crystal	symmetry	system	theory	remark	result	expt.
half-Heusler ScRhTe	-	(001) plane strained biaxially by +0.75%	PBEsol	-	volume 20.5 Å³ per atom	-
chalcopyrite AgAlSe2	#122	-	r2SCAN+D3(BJ)	doubtful: it includes the strain energy of another functional's geometry	energy of formation -0.71 eV per atom	-
Bi2WO6	#41	ε_[010] = -0.75%, uniaxial	CAM-B3LYP	-	calculated band gap 6.24 eV	-
MgTlBiCl6	#149	-	r²SCAN	-	volume 31.2 Å³ per atom	-
Au2AgZn	#123	pressure: 4 GPa	MS-B86bl	-	volume 15.8 Å³ per atom	-
Ti5WAu2	P-4m2	-	PET-OMat-S (machine-learned potential)	-	bulk modulus 156 GPa	-
RbP3	#140	-	r2SCAN+D3(BJ)-ATM	-	static permittivity 6.8	-
BN	#42	-	r2SCAN+rVV10	-	lattice constant a 2.504 Å; lattice constant b 6.532 Å; lattice constant c 4.329 Å; density 2.328 g/cm³; mean distance to the nearest neighbour 1.444 Å; shortest distance from N to its first shell of neighbours 1.444 Å	BN (cubic (zincblende), F-43m): density = 3.5 g/cm³ (X-ray lattice constant)